First-principles data

4H-carborundum (P6₃mc, hexagonal), vanadium-on-Si substitution adjacent to a P-on-C substitution, 4H polytype, charge +1, spin 1/2, on the quasi-cubic site of C and the quasi-cubic site of Si, about Cs symmetry, nucleus: Si with 3 C at 1.86 to 1.87 Å and 1 P at 2.17 Å, 3.76 Å from the atom with the most spin, mean of 2 alike by DFT-HSE06 (remark: the isotropic part lacks core polarization) → ²⁹Si a_iso -7.56 MHz, A_dip(²⁹Si) (A∥ = A_iso + 2A_dip) -1.05 MHz